PBE+D3(BJ) run on BiSbSe2Te (P2/m), sheet, 2 layers finished: E_vac − E_VBM = 5.27 eV